[r²SCAN+rVV10//rev-vdW-DF2] reaction Rh(EtCp)* + O* → Rh* + cyclo[C(CH2CH3)CH(O)CHCHCH]* on Rh(100) (remark: this method puts whole depositions too far uphill): energy change of the surface reaction, each species adsorbed on its own = 0.45 eV
[HSE06-D3(BJ)//r²SCAN+rVV10] hydrogen-terminated diamond(111), one H atom per top C, etch step (*C)3CH + OH(g) → (*C)3C• + H2O(g) (OH• taking H), 0.88 nm² surface cell (remark: not checked against measurements): reaction energy at infinite separation of both reactants and products = -0.81 eV, reaction energy with products still adsorbed, relative to the separated reactants = -1.11 eV, reaction energy of the product desorption step = 0.30 eV
[PBE0-D3(BJ) on r²SCAN+rVV10 geometries] amorphous Ta3N5, reaction Ta-N + HBr → Ta-Br + H-N of one molecule with one Ta-N bond, at one 2.12 Å bond picked as typical, with the attacked Ta bonded to 6 N, and the leaving N to 4 Ta at angles of 88°, 99° and 171° to the bond (remark: the same calculation in r2SCAN+rVV10 missed its lab check on reaction energies; a learned potential made the glass; other bonds change too; the search is unsure in glasses with a metal): net reaction energy E_rxn (reference: molecule in vacuum and empty glass matrix, negative values favorable) = 1.54 eV
[RPBE//rev-vdW-DF2] reaction HI* → H* + I* on Mo(110) precovered with 1.7 PhEt per nm², 1.75 nm² cell, PhEt: ethylbenzene (remark: not checked against measurements; the search may have missed a lower arrangement of the layer): energy change of the surface reaction, each species adsorbed on its own = -2.57 eV
[rev-vdW-DF2//r²SCAN+rVV10] Si(110) with a monolayer of F (one on each outermost Si atom), etch step (*Si)(*SiF)SiF2 + F(g) → (*Si)SiF3 + *SiF• (F• breaking the Si-Si chain bond; once the site has reacted with 1 F2), 1.25 nm² surface cell (remark: not checked against measurements): reaction energy from separated reactants to product = -3.97 eV
[rev-vdW-DF2] HI* → H* + I* on CoAl(110) (Al/Co-terminated) with 3.3 I/nm² preadsorbed, surface cell area 0.91 nm² (remark: not checked against measurements): energy change of the surface reaction, each species adsorbed on its own = -2.45 eV
[rev-vdW-DF2] the reaction N2H4* → 2 NH2* on Ru(0001) precovered with 11.8 F per nm², 1.02 nm² cell (remark: not checked against measurements): energy change of the surface reaction, each species adsorbed on its own = 0.34 eV
[rev-vdW-DF2] H2* → 2 H* on MeCp-precovered Ir(211) (2.2 MeCp nm⁻²), surface cell area 1.82 nm² (remark: not checked against measurements; it may split as it lands): energy change of the surface reaction, each species adsorbed on its own = -1.01 eV
[optB88-vdW//rev-vdW-DF2] cleavage of Si3H8* into SiH3SiH2SiH2* + H* on a Mo3Si(110) slab terminated by Si and pre-covered by 3.7 N(CH3)2 per nm², surface cell area 1.35 nm² (remark: not checked against measurements; the layer rearranges into a higher form than its reference, and a lower one may exist; an adsorbate has partly split; the search may have missed a lower arrangement of the layer): energy change of the surface reaction, each species adsorbed on its own = -0.19 eV
[RPBE//rev-vdW-DF2] reaction Al(CH3)3* → Al(CH3)2* + CH3* on Al-terminated γ-TiAl(110) precovered with 17.5 F per nm², surface cell area 1.37 nm² (remark: this method puts whole depositions too far uphill; the surface itself rearranges; an adsorbed state may be short-lived; the layer rearranges into a lower form than its reference; the layer has a lower arrangement that the search missed; the search may have missed a lower arrangement of the layer; may include a further rebuilding of the surface): energy change of the surface reaction, each species adsorbed on its own = -1.27 eV
[rev-vdW-DF2//r²SCAN+rVV10] clean Ta(110), reaction OMe* + H* → MeOH (ligand's removal by adsorbed hydrogen; following MeOH → OMe* + H*), 1.23 nm² surface cell (remark: not checked against measurements): energy change of reaction, final state = separated products = 3.27 eV, energy change of reaction up to the adsorbed products = 2.38 eV, E_des (product) = 0.90 eV
[optB88-vdW//rev-vdW-DF2] reaction Co(EtCp)2* + H* → Co(EtCp)* + EtCpH* on Co(0001), EtCpH: 1-ethylcyclopentadiene (remark: this method puts whole depositions too far uphill): energy change of the surface reaction, each species adsorbed on its own = -0.73 eV
[r²SCAN+rVV10] amorphous Si3N4 slab bearing 4.3 NH2 and 4.3 NH per square nanometer of surface, etch step (*N)2(*NH)Si(NH2) + HF(g) + H2O(g) → (*N)(*NH)SiF(NH2) + *NH + H2O(g) (HF breaking the Si-N back bond (to *N), with H2O as the proton's relay), at the silicon atom originally bound to nitrogen at 1.71, 1.71, 1.81 and 1.85 Å, with the 1.81 Å bond being cleaved, 1.16 nm² slab model (remark: not checked against measurements; its edge-sharing tetrahedra may be unusually reactive; one patch of a glass that a learned potential made; one site of one small amorphous model; the surface is metastable, as it has a lower form): energy of reaction for infinitely separated reactants and products = -1.22 eV, relative energy of the adsorbed product state (separated reactants = 0) = -1.81 eV
[r²SCAN on r²SCAN+rVV10 geometries] Si-rich a-SiN:H with 13 at.% H (Si52N56H16 model), reaction Si-Si + NH3 → Si-NH2 + H-Si of one molecule with one Si-Si bond, on average for 3 bonds taken as representative (remark: the same calculation in r2SCAN+rVV10 missed its lab check on reaction energies; the glass is a bond-switching model; many such bonds gave no path): net reaction energy E_rxn (reference: molecule in vacuum and empty glass matrix, negative values favorable) = 1.01 eV
[rev-vdW-DF2 on r²SCAN+rVV10 geometries] non-crystalline SiOₓ of composition x = 1.5 (Si44O66 cell), reaction Si-Si + HCl → Si-Cl + H-Si of one molecule with one Si-Si bond, one 2.42 Å bond picked to give a low product, attacked Si with 2 O + 2 Si and leaving Si with 2 O + 2 Si at 102°/111°/117° to the bond (remark: the same calculation in r2SCAN+rVV10 missed its lab check on reaction energies; the glass is a bond-switching model): net reaction energy E_rxn (reference: molecule in vacuum and empty glass matrix, negative values favorable) = -0.95 eV
[RPBE//rev-vdW-DF2] conversion of adsorbed CH3C(N)NCH2O and adsorbed oxygen into adsorbed CH3C(N)NCHO and adsorbed OH on Cu(111) (remark: not checked against measurements): energy change of the surface reaction, each species adsorbed on its own = -1.10 eV